{"formula": "monoclinic hafnia", "case": "tungsten incorporated on the hafnium sublattice, total spin moment of 2 μB in the -2 charge state and 1 μB in the -3 charge state, with a metastable structure in the -2 charge state", "xc": "DD-r2SCAN", "remark": "one charge is never the lowest (negative U); the same atoms are lower as another defect; one vibration describes it poorly; the host also self-traps holes; such values missed their lab check", "free-to-bound emission linewidth at 0 K (hole capture in charge state -3) [eV]": 0.44}
{"formula": "hydroxylated rutile SnO₂(110) at terminal and bridging OH coverages of 4.7 and 4.7 per nm²", "case": "reaction O-H* + GaMe3 → O-GaMe2* + CH4 (first ligand exchange), 1.29 nm² surface cell", "xc": "transition-state theory on r2SCAN+rVV10", "remark": "this method missed its lab check on barriers; a higher saddle may lie on the way; sensitive to the slab's thickness", "log10 k (s⁻¹) for barrier crossing from the adsorbed state, 400 °C": 9.8}
{"formula": "Mg-Hf co-doped wurtzite AlN with 16.7% Mg and 16.7% Hf on the cation sites", "case": "(0001) film, ε_xx = ε_yy = -1%, single SQS cell (Al₃₂Mg₈Hf₈N₄₈)", "xc": "LDA", "remark": "the same calculation in r2SCAN+rVV10 missed its lab check", "high-frequency dielectric constant perpendicular to the c axis": 5.13, "high-frequency dielectric constant parallel to the c axis": 5.42}
{"formula": "gaseous RuH2(PF3)3", "case": "name: dihydridotris(trifluorophosphine)ruthenium", "xc": "ωB97M-V without VV10//ωB97X-D3(BJ)", "net dipole moment [D]": 1.03}
{"formula": "(101) surface of α-cristobalite SiO₂ with 4.9 NH₂ groups per nm²", "case": "band of the scissor of NH2 bonded to Si (the higher in wavenumber of 2 such; 4 modes per cell), cell area 1.6 nm²", "xc": "rev-vdW-DF2", "remark": "such values missed their lab check in r2SCAN+rVV10; one of several forms of this termination", "intensity-weighted mean harmonic frequency [1/cm]": 1553}
{"formula": "NH3 adsorbed on Mo(110) precovered with 5.3 Cl per nm²", "case": "1.12 nm² cell", "xc": "optB88-vdW//rev-vdW-DF2", "remark": "the same calculation in rev-vdW-DF2 missed its lab check on clean surfaces", "adsorption energy E_ads (negative = bound) [eV]": -0.96, "ΔΔE_ads vs. clean surface (positive = weaker binding) [eV]": 0.15}
{"formula": "amorphous indium gallium zinc oxide with an atomic ratio of In:Ga:Zn = 4:2:3", "case": "In atom (bonded to 5 O and 1 H; to 5 O without the defect; 1.93 Å from the defect) at interstitial H (charge -1; as H on metal; nearest metals In at 1.9 Å, In at 1.9 Å, Ga at 2.8 Å, Ga at 2.9 Å and In at 3.2 Å)", "xc": "r2SCAN", "remark": "not checked against measurements; a learned potential made the glass; usually not the lowest form at this charge; without the cell's charged background, about 0.2 eV higher per unit of positive charge; with the core hole its sign may differ", "initial-state In 1s core-level binding energy shift relative to the In average in the defect-free film [eV]": -0.26, "defect-induced initial-state shift in the In 1s binding energy of the same atom [eV]": -0.18}
{"formula": "3C-silicon carbide", "case": "copper incorporated on the silicon sublattice, neutral defect with 3 unpaired electrons", "xc": "HSE06 (partly with r2SCAN force constants) + T-matrix", "remark": "not checked against measurements; leaves out scattering by the defect's spin or reorientation; from a small supercell, whose images affect the defect strongly", "phonon-scattering resonance frequency f_res [THz]": 5.1}
{"formula": "dissociation of an adsorbed C6 chain into CCCC* and C2* on the Al/Sc-terminated Al₃Sc(111) surface", "case": "chain-C6: a chain of bare carbon atoms", "xc": "harmonic transition-state theory on rev-vdW-DF2", "remark": "this method missed its lab check on barriers; the surface itself rearranges", "log10 of the reverse rate coefficient in s⁻¹ per surface site at 300 °C, for unit coverages of the reacting species": 1.9}
{"formula": "the gas-phase reaction Hf(CH3)2Cp2 + SiF(OSiH3)3 → Hf(CH3)Cp2F + Si(CH3)(OSiH3)3", "case": "second reactant: a molecular model of a fluoride; surface modeled: silica", "xc": "ωB97M-V//ωB97X-D3(BJ)", "remark": "not checked against measurements", "ΔH‡ (298 K, singlet path, vs. separated reactants) [kJ mol⁻¹]": 73.0}
{"formula": "the aqueous equilibrium [Zr(H2O)8]⁴⁺ + F⁻ ⇌ [ZrF(H2O)7]³⁺ + H2O", "xc": "PBE0-D3(BJ)/SMD//B3LYP-D4 with no outer waters", "remark": "the same calculation in ωB97M-V/SMD missed its lab check; the method's mean absolute error on like measurements is 8.8 log units", "log10 of the association constant at 25 °C": 27.6}
{"formula": "isolated neutral F–F diatomic system", "case": "lowest-lying state found, measured from the free-atom dissociation limit", "xc": "scalar-relativistic LDA", "remark": "not checked against measurements", "interaction energy at a separation of 0.3 Å [eV]": 857.1, "interaction energy at a separation of 0.35 Å [eV]": 592.6, "interaction energy at a separation of 0.4 Å [eV]": 413.9, "interaction energy at a separation of 0.45 Å [eV]": 292.0, "interaction energy at a separation of 0.5 Å [eV]": 207.5, "interaction energy at a separation of 0.6 Å [eV]": 106.0}
{"formula": "free pair of neutral beryllium and rubidium atoms", "case": "lowest-lying state found, measured from the free-atom dissociation limit", "xc": "scalar-relativistic ωB97M-V", "remark": "not checked against measurements", "interaction energy at a separation of 0.8 Å [eV]": 94.87, "interaction energy at a separation of 0.9 Å [eV]": 64.61, "interaction energy at a separation of 1 Å [eV]": 44.18, "interaction energy at a separation of 1.1 Å [eV]": 30.38, "interaction energy at a separation of 1.2 Å [eV]": 21.18, "interaction energy at a separation of 1.3 Å [eV]": 15.09}
{"formula": "Si(100)-(2×1):H with H–Si–Si–H dimers", "case": "C atom (in C6H19AlN3; bonded to 3 H and N; C-N 1.48 Å; one of 2 alike) of reacted Al(NMe2)3 (turned into C6H19AlN3 (with H from the slab, on Si)), at a coverage of 0.85/nm²", "xc": "r2SCAN on r2SCAN+rVV10 geometries", "remark": "other products may be lower", "ground-state q_Bader(C) [e]": 0.25, "final-state partial charge on C from Bader analysis, including the charge of the core hole [e]": -0.83, "Bader electrons gained by the adsorbate upon core-hole creation (overestimates the charge transfer)": 0.12, "spread of the C 1s initial-state shifts across like atoms (highest minus lowest) [eV]": 0.13}
{"formula": "gas-phase reaction AlMe2(OiPr) → AlHMe2 + Me2CO", "xc": "transition-state theory on PBE0-D3(BJ)", "remark": "not checked against measurements; the saddle lies below the separated products", "log10(k∞/s⁻¹) at 200 °C": -2.0, "log10(k∞/s⁻¹) at 300 °C": 0.9, "log10(k∞/s⁻¹) at 400 °C": 2.8}
{"formula": "gas-phase reaction TaCl4Br → TaCl4 + Br", "xc": "PBE0-D3(BJ)", "reaction enthalpy for bond cleavage at 298 K [kJ mol⁻¹]": 284.2, "ΔS(298 K, 1 bar) for the reaction [J/(mol K)]": 139}
{"formula": "free pair of neutral neon and cesium atoms", "case": "lowest-lying state found, measured from the free-atom dissociation limit", "xc": "scalar-relativistic CCSD(T)", "remark": "not checked against measurements", "interaction energy at a separation of 0.2 Å [eV]": 9732.5, "interaction energy at a separation of 0.25 Å [eV]": 6000.1, "interaction energy at a separation of 0.3 Å [eV]": 3987.5, "interaction energy at a separation of 0.4 Å [eV]": 1980.6, "interaction energy at a separation of 0.45 Å [eV]": 1434.0, "interaction energy at a separation of 0.5 Å [eV]": 1062.0}
{"formula": "amorphous indium gallium zinc oxide with an atomic ratio of In:Ga:Zn = 2:1:2", "case": "Ga atom (neighbours O at 1.83, 1.86, 1.86 and 1.86 Å; nearest metal Zn at 3.02 Å), quenched structure 2, no defects", "xc": "r2SCAN", "remark": "not checked against measurements; a learned potential made the glass", "initial-state Ga 1s core-level binding energy shift relative to the Ga average in the defect-free film [eV]": -0.02}
{"formula": "anatase TiO2 with 1 Si for Ti in 8 formula units", "case": "(101) film at -2% biaxial strain, space group Cm, the ideal anatase cell's axes", "xc": "PBEsol", "remark": "not checked against measurements; includes local shifts around the defects", "average polar displacement of Ti along a [angstrom]": 0.004, "mean Ti polar displacement along the b axis [angstrom]": 0.000, "mean Ti polar displacement along the c axis [angstrom]": 0.010, "polarization estimated from nominal ionic charges [μC/cm2]": 1.8}
{"formula": "the aqueous conversion of [Si(C2H3O2)(OH)3] (tetrahedral, singlet, ligand bound by 1 carboxyl O) to [Si(C2H3O2)(OH)3(H2O)] (trigonal bipyramidal, singlet, ligand bound by 1 carboxyl O)", "case": "balanced by liquid water; ligand, in any protonation state: acetate", "xc": "r2SCAN-D4/SMD//B3LYP-D4 with no outer waters", "remark": "not checked against measurements", "standard Gibbs energy change at 25 °C [kJ mol⁻¹]": 34.1}
{"formula": "amorphous In-Zn oxide (In:Zn = 1:1)", "case": "16 O atoms (those within 4 Å of the defect) at an O vacancy holding two H (charge 0; as two H on metals; the missing O was bonded to 4 In; nearest metals In at 2.1 Å, In at 2.2 Å, In at 2.2 Å, In at 2.3 Å and Zn at 3.5 Å)", "xc": "r2SCAN", "remark": "not checked against measurements; a learned potential made the glass", "site-averaged initial-state O 1s CLBE shift relative to the same sites without the defect [eV]": -0.01}
{"formula": "Ge(100)-(2×1):H with one H bonded to each Ge of every dimer", "case": "band of the symmetric C-H stretch of CH3 bonded to N (6 modes per cell) at the reacting site after the step Ge-H* + Hf(NMe2)4 → Ge-Hf(NMe2)3* + HNMe2, cell area 1.3 nm²", "xc": "r2SCAN+rVV10", "remark": "the product may have lower forms", "mean length of the bonds involved in the stretch [angstrom]": 1.101, "Cartesian interatomic force constant along the bond [eV/Å²]": 27.6}
{"formula": "2H-molybdenum disulphide", "case": "hydrogen–hydrogen defect pair (Hᵢ–Hᵢ), 2H polytype, at the measured lattice, charge 0, Ci symmetry", "xc": "PBEsol", "d(H–H) at the defect [angstrom]": 0.782}
{"formula": "elementary step Ta(CH₃)F₄* + * → TaF₄* + CH₃* on Al-terminated Al₃Ta(110)", "xc": "harmonic transition-state theory on RPBE//rev-vdW-DF2", "log10 of the rate constant of the forward reaction in s⁻¹ at 200 °C": 10.5, "log10 of the rate constant of the forward reaction in s⁻¹ at 300 °C": 10.8, "log10 of the rate constant of the forward reaction in s⁻¹ at 400 °C": 11.1, "log10 of the reverse rate coefficient in s⁻¹ per surface site at 300 °C, for unit coverages of the reacting species": 6.4}